Calculated properties

LaP3O9·3H2O (space group P-6) by DFT-r2SCAN → compression modulus 43 GPa